DFT results

Crystal & Space group & Functional & Remark & Result \\
\hline
Ba$_{6}$O$_{5}$Se & C2/m & r2SCAN meta-GGA & - & average Ba Bader charge 1.47 e; average O Bader charge -1.48 e; average Se Bader charge -1.40 e \\
Y5Si4 & P21/c & r2SCAN meta-GGA & - & NN Si–Si separation 2.43 angstrom; distance between the nearest yttrium and silicon atoms 2.85 angstrom \\
AuPt$_{3}$Th$_{4}$ & Imm2 & r2SCAN meta-GGA & - & width of the hyperbolic frequency range 0.00 eV; mean imaginary part of the interband dielectric function from 800 to 2500 nm 37 \\
Ca3Fe2W2O12 & Pm & HSE06 hybrid DFT & - & computed band-gap energy 3.37 eV \\
Cl$_{5}$PuRb$_{2}$ & Pnma & HSE06 hybrid DFT & - & computed lowest direct bandgap 3.48 eV \\
H$_{3}$NdO$_{3}$ & P6$_{3}$/m & r2SCAN meta-GGA & - & distance between the nearest oxygen and hydrogen atoms 0.96 angstrom; distance between the nearest neodymium and oxygen atoms 2.51 angstrom \\
C8H5BrO4 & P-1 & r2SCAN+rVV10 & - & distance between the nearest hydrogen and oxygen atoms 1.01 angstrom; distance between the nearest carbon and hydrogen atoms 1.08 angstrom; distance between the nearest carbon and oxygen atoms 1.23 angstrom; NN C–C separation 1.38 angstrom; distance between the nearest carbon and bromine atoms 1.89 angstrom \\
C$_{5}$Ca$_{4}$FeNi$_{2}$ & C2/m & r2SCAN meta-GGA & - & NN C–C separation 1.29 angstrom; distance between the nearest nickel and carbon atoms 1.79 angstrom; distance between the nearest iron and carbon atoms 1.92 angstrom; distance between the nearest calcium and carbon atoms 2.54 angstrom \\
CsIO$_{6}$Sr$_{2}$ & R3 & r2SCAN meta-GGA & - & ΔE(VB1–VB2) 0.03 eV \\
Am$_{2}$O$_{6}$TaV & P2$_{1}$/c & r2SCAN+U & - & m(Am) 5.80 Bohr magnetons; m(V) -2.12 Bohr magnetons \\
PuMn2Si2 & I4/mmm & r2SCAN meta-GGA & - & interband part of Im ε(ω) at a photon energy of 0.5 eV 46; interband part of Im ε(ω) at a photon energy of 0.75 eV 35; interband part of Im ε(ω) at a photon energy of 1 eV 26; interband part of Im ε(ω) at a photon energy of 1.25 eV 23; interband part of Im ε(ω) at a photon energy of 1.5 eV 23; interband part of Im ε(ω) at a photon energy of 2 eV 22 \\
Ir$_{3}$Mg$_{2}$Nb & Cmmm & r2SCAN meta-GGA & - & zz component of the Nb electric-field-gradient tensor in its principal axis system 0.43 ×10²¹ V/m²; niobium electric field gradient (EFG) asymmetry parameter 0.71; Nb quadrupolar coupling constant C$_{Q}$ (absolute value) 3.31 MHz; Nb NQR frequency ν$_{NQR}$ (highest line) 0.528 MHz \\
CoF$_{6}$Ge$_{2}$ & C2/c & r2SCAN+U & - & number of electrons in occupied 2p states per F atom 5.6; DOS-weighted average of E − E$_{VBM}$ over occupied F 2p states -4.01 eV \\
NiMn2Se3 & P21/m & r2SCAN+rVV10 & - & compression modulus 41 GPa \\
CaCu$_{3}$Ga$_{2}$O$_{12}$Sb$_{2}$ & Pn-3 & r2SCAN meta-GGA & - & magnetization 0.17 T \\
Ti4AuAlN2 & P-6m2 & r2SCAN meta-GGA & - & number of electrons in occupied 2p states per N atom 4.1; occupied N 2p band center relative to the Fermi level -5.56 eV \\
BiBr$_{6}$RbTl$_{2}$ & R3 & r2SCAN+rVV10 & - & zz component of the Rb electric-field-gradient tensor in its principal axis system 3.27 ×10²¹ V/m²; rubidium electric field gradient (EFG) asymmetry parameter 0.00; Rb quadrupolar coupling constant C$_{Q}$ (absolute value) 10.6 MHz; Rb NQR frequency ν$_{NQR}$ (highest line) 5.28 MHz; zz component of the Bi electric-field-gradient tensor in its principal axis system -0.081 ×10²¹ V/m²; bismuth electric field gradient (EFG) asymmetry parameter 0.00 \\
CuTa$_{2}$V$_{3}$ & P6$_{3}$/mmc & r2SCAN meta-GGA & - & Ta 5d projected DOS at the Fermi level (states/eV per Ta atom) 0.62; V 3d projected DOS at the Fermi level (states/eV per V atom) 1.02; Cu 3d projected DOS at the Fermi level (states/eV per Cu atom) 0.21 \\
Ba$_{2}$Cl$_{7}$Eu & P2$_{1}$/c & r2SCAN+rVV10 & - & opposite-spin valence band edge below the VBM 0.10 eV; opposite-spin conduction band edge above the CBM 4.14 eV \\
RbGaZrBr6 & P-31c & r2SCAN+rVV10 & - & Ga quadrupolar coupling constant C$_{Q}$ (absolute value) 2.89 MHz; Ga NQR frequency ν$_{NQR}$ (highest line) 1.44 MHz; zz component of the Zr electric-field-gradient tensor in its principal axis system -0.27 ×10²¹ V/m²; zirconium electric field gradient (EFG) asymmetry parameter 0.00; Zr quadrupolar coupling constant C$_{Q}$ (absolute value) 1.16 MHz; Zr NQR frequency ν$_{NQR}$ (highest line) 0.348 MHz \\
Sr3Lu2O6 & I4/mmm & GW (G₀W₀@r2SCAN) & - & Z$_{VBM}$ 0.77; renormalisation factor Z at the conduction-band minimum 0.84 \\
ordered Mg$_{0.5}$Cd$_{0.5}$S & C2/m & r2SCAN meta-GGA & - & zz component of the Mg electric-field-gradient tensor in its principal axis system 0.111 ×10²¹ V/m²; magnesium electric field gradient (EFG) asymmetry parameter 0.95; Mg quadrupolar coupling constant C$_{Q}$ (absolute value) 0.536 MHz; Mg NQR frequency ν$_{NQR}$ (highest line) 0.143 MHz; zz component of the Cd electric-field-gradient tensor in its principal axis system -0.64 ×10²¹ V/m²; cadmium electric field gradient (EFG) asymmetry parameter 0.83 \\
AlH$_{2}$O$_{10}$P$_{3}$ & P2$_{1}$/c & r2SCAN meta-GGA & - & shear modulus μ 36.2 GPa; Young's modulus (Y) 84.6 GPa; ν 0.17; ρ$_{calc}$ 2.65 g cm⁻³; bulk modulus B 39.3 GPa; universal anisotropy index A^U 0.82 \\
RbLiZnH4 & P21/m & r2SCAN shifted to the HSE06 gap & - & long-wavelength refractive index 1.75; electronic part of the relative permittivity (ε$_{el}$) 3.07; refractive index at 589 nm 1.79; optical anisotropy Δn in the long-wavelength limit 0.029; 589 nm birefringence 0.034; Abbe value 25 \\
YCoB2 & Pnma & r2SCAN shifted to the HSE06 gap & - & refractive index along the a axis at 589 nm 4.39; refractive index at 589 nm for light polarized along b 5.09; real part of the refractive index for E ∥ c at 589 nm 4.95 \\
PtS2O6F2 & P-3 & r2SCAN+rVV10 & - & elastic stiffness constant C$_{11}$ 46.8 GPa; elastic stiffness constant C$_{12}$ 14.9 GPa; elastic stiffness constant C$_{13}$ 15.9 GPa; elastic stiffness constant C$_{33}$ 32.1 GPa; elastic stiffness constant C$_{44}$ 14.3 GPa; elastic stiffness constant C$_{14}$ -7.2 GPa \\
C$_{13}$H$_{8}$N$_{2}$O$_{5}$ & Fdd2 & r2SCAN+rVV10 & - & electron density-of-states effective mass 3.5 mₑ; conduction-band effective DOS at 300 K 1.6e+20 per cm³; splitting between the lowest and second-lowest conduction bands 0.00 eV; m*$_{DOS}$,h 19 mₑ; effective density of states for holes at T = 300 K 2.1e+21 per cm³; ΔE(VB1–VB2) 0.00 eV \\
Cu$_{2}$PSe$_{3}$ & Imm2 & r2SCAN meta-GGA & metallic, and in good metals electrons carry most of the heat & Pugh ratio (K/G) 2.34; longitudinal wave velocity 4.37 km s⁻¹; transverse elastic wave velocity v$_{t}$ 2.28 km s⁻¹; average speed of sound 2.55 km s⁻¹; Debye temperature (Θ$_{D}$) 277 K; minimum lattice contribution to the thermal conductivity 0.66 W/(m K) \\
SrGdCuSe₃ & #62 & r2SCAN+rVV10 & - & electron density-of-states effective mass 0.78 mₑ; conduction-band effective DOS at 300 K 1.7e+19 per cm³; spacing of the two lowest conduction bands in the spin channel of the CBM 0.18 eV; effective mass (holes) 0.93 mₑ; m*$_{DOS}$,h 1.1 mₑ; effective density of states for holes at T = 300 K 2.9e+19 per cm³ \\
Mg2Ag5Al3 & C2/m & r2SCAN meta-GGA & - & interband part of Im ε(ω) at a photon energy of 3 eV 10; interband part of Im ε(ω) at a photon energy of 5 eV 2.6 \\
AgCl$_{5}$KSc & C2/c & r2SCAN+rVV10 & - & hole effective mass at 13° from [101] 4.2 mₑ; effective hole mass parallel to b 4.9 mₑ; hole effective mass at 4° from [10−1] 5.6 mₑ \\
BiCa$_{2}$InN & P4/mmm & r2SCAN meta-GGA & - & ħω_p (intraband, unscreened) 3.60 eV; minimum Drude plasma frequency over polarization directions 2.89 eV; first (lowest) plasmon energy 1.18 eV; onset of interband transitions 1.24 eV; spectral width of the transmission window above the plasmon 0.06 eV; fraction of incident sunlight absorbed by an opaque specimen 52 % \\